{"compound": "Bi1 In3 Te2", "space_group": "I4/mmm", "system": "Fe substituting for In (next to 4 Bi and 2 Te), 1 in 15", "method": "DFT-r2SCAN", "density of states within about 0.4 eV of the Fermi level [states/eV per atom]": 0.407, "spin polarisation near the Fermi level [%]": -14.60, "net spin moment of the cell [μB]": 3.131, "largest spin moment on one atom [μB]": 3.195}
{"compound": "Au1 Cu4 Gd1", "space_group": "F-43m", "system": "neutral Au vacancy, 24-atom cell", "method": "PBEsol+U", "density of states within about 0.4 eV of the Fermi level [states/eV per atom]": 0.456, "spin polarisation near the Fermi level [%]": 0.17, "net spin moment of the cell [μB]": 28.73, "largest spin moment on one atom [μB]": 6.915}